Simulation summary

N4Sc3Zr (I4/mmm) | DFT-r2SCAN | mass per unit volume: 5.09 g/cc | decomposition energy ΔE_d (compound minus competing phases): -4 meV atom⁻¹ | cohesive energy (E_coh): 6.78 eV per atom | density of states at the Fermi energy: 0.15 per eV per atom
GaO3Sb (R-3) | DFT-r2SCAN | mass per unit volume: 5.10 g/cc | decomposition energy ΔE_d (compound minus competing phases): 14 meV atom⁻¹ | cohesive energy (E_coh): 4.51 eV per atom
TiV9O25 (P-1) | DFT-HSE06 | mass per unit volume: 3.06 g/cc | decomposition energy ΔE_d (compound minus competing phases): 63 meV atom⁻¹
AlCuLa2O6 (Pmna) | DFT-r2SCAN | mass per unit volume: 6.87 g/cc | decomposition energy ΔE_d (compound minus competing phases): 19 meV atom⁻¹ | cohesive energy (E_coh): 6.16 eV per atom
NbIrSi (F-43m) | DFT-r2SCAN | mass per unit volume: 10.03 g/cc | decomposition energy ΔE_d (compound minus competing phases): 91 meV atom⁻¹ | cohesive energy (E_coh): 6.92 eV per atom
Cu6PtO8 (Pmmm) | DFT-r2SCAN | mass per unit volume: 6.82 g/cc | decomposition energy ΔE_d (compound minus competing phases): 49 meV atom⁻¹ | cohesive energy (E_coh): 4.14 eV per atom | density of states at the Fermi energy: 0.26 per eV per atom
ordered ZnTe0.8Se0.2 (I-4) | DFT-r2SCAN | mass per unit volume: 5.57 g/cc | decomposition energy ΔE_d (compound minus competing phases): 9 meV atom⁻¹ | cohesive energy (E_coh): 2.51 eV per atom
B6LiSi (Cmce) | DFT-r2SCAN | mass per unit volume: 2.36 g/cc | cohesive energy (E_coh): 5.63 eV per atom
Br2Cs4PdTe2 (Cmmm) | r2SCAN+rVV10 | mass per unit volume: 5.06 g/cc | decomposition energy ΔE_d (compound minus competing phases): 38 meV atom⁻¹ | cohesive energy (E_coh): 3.15 eV per atom
Mg13Zn7Sb4O28F4 (I-42m) | DFT-r2SCAN | mass per unit volume: 4.74 g/cc | decomposition energy ΔE_d (compound minus competing phases): 46 meV atom⁻¹ | cohesive energy (E_coh): 4.61 eV per atom
Y2Ti3O9 (Pnma) | DFT-r2SCAN | mass per unit volume: 4.63 g/cc | decomposition energy ΔE_d (compound minus competing phases): 31 meV atom⁻¹ | cohesive energy (E_coh): 6.97 eV per atom
Li2CaSiO4 (I-42m) | DFT-r2SCAN | mass per unit volume: 2.97 g/cc | cohesive energy (E_coh): 5.57 eV per atom